First-principles data

clean amorphous InGaZnO4, surface Zn atom (bonded to 3 O, and to O of the adsorbate; 1.8 Å below the adsorbate-free surface's top heavy atom) beside intact adsorbed Mo(CO)6, coverage 0.86 per nm² | r²SCAN ΔSCF on r²SCAN+rVV10 geometries (remark: its lab check passed, but had no case like this; one small patch, and a learned potential made the glass) | Zn 2p3/2 chemical shift referenced to the substrate's own Zn 2p3/2 line: 0.62 eV | ΔBE_initial(Zn 2p3/2) vs. substrate peak: 0.57 eV | screening component of the substrate-referenced zinc 2p3/2 binding-energy shift: 0.05 eV